Calculated properties

We ran r2SCAN + SOC on AgAuTe4 (P2/c) (r2SCAN structure, axes b < a < c) (remark: without dispersion, so weakly bound layers or chains may lie too far apart; its Fermi surface is small, so slight doping could change this greatly; it has a gap, or nearly one, in some functional, so may be no metal) and found that its vF (Fermi-surface average) is 3.05 ×10⁵ m/s.
We ran r2SCAN + SOC on monoclinic Nb6C5 (C2/m) (r2SCAN structure, axes c < a < b) and found that its vF (Fermi-surface average) is 4.65 ×10⁵ m/s.
We ran PBEsol on LaPdCd₂ (Cmcm) (geometry optimized at the r²SCAN level, axis convention a < c < b) and found that its vF (Fermi-surface average) is 5.12 ×10⁵ m/s.
When Au2Al (Pnma) (r2SCAN structure, axes b < a < c) is calculated with LAK, the vF (Fermi-surface average) is 11.2 ×10⁵ m/s.
When diiridium phosphide (Fm3̄m) (cell and coordinates from the r²SCAN meta-GGA) is calculated with r2SCAN (remark: the lattice has imaginary phonons at 295 K in one or more functionals), the vF (Fermi-surface average) is 11.8 ×10⁵ m/s.
When C36 TiCr2 (P63/mmc) (r2SCAN structure) is calculated with HSE06, the vF (Fermi-surface average) is 4.68 ×10⁵ m/s.
When KHg (P-1) (r2SCAN structure, axes a < b < c) is calculated with r2SCAN + SOC, the vF (Fermi-surface average) is 4.85 ×10⁵ m/s.
We ran r2SCAN + SOC on Ba₂Mg₃Si₄ (C2/m) (r²SCAN geometry, b < a < c setting) and found that its vF (Fermi-surface average) is 3.74 ×10⁵ m/s.
When CuAu-type NaBi (cell and coordinates from the r²SCAN meta-GGA) is calculated with LAK (remark: without dispersion, so weakly bound layers or chains may lie too far apart; the lattice has imaginary phonons at 295 K in one or more functionals), the vF (Fermi-surface average) is 14.7 ×10⁵ m/s.
We ran PBEsol on L12 ScPt3 (Pm-3m) (r2SCAN structure) and found that its vF (Fermi-surface average) is 4.87 ×10⁵ m/s.
We ran PBEsol on CaZn2Al2 (I4/mmm) (r2SCAN structure) and found that its vF (Fermi-surface average) is 9.27 ×10⁵ m/s.
When LiAuSn (P6₃/mmc) (cell and coordinates from the r²SCAN meta-GGA) is calculated with r2SCAN + SOC, the vF (Fermi-surface average) is 10.7 ×10⁵ m/s.
When Zr₂Al₄C₅ (R3̄m) (cell and coordinates from the r²SCAN meta-GGA) is calculated with r2SCAN, the vF (Fermi-surface average) is 4.41 ×10⁵ m/s.
When K₃Hg₁₁ (Immm) (r2SCAN-relaxed structure, a < b < c) is calculated with LAK, the vF (Fermi-surface average) is 6.60 ×10⁵ m/s.
We ran PBEsol on β-LuAlB₄ (r2SCAN-optimized geometry with lattice parameters c < a < b) and found that its vF (Fermi-surface average) is 7.98 ×10⁵ m/s.
We ran PBEsol on LaPd₂Si₂ (I4/mmm) (cell and coordinates from the r²SCAN meta-GGA) and found that its vF (Fermi-surface average) is 6.26 ×10⁵ m/s.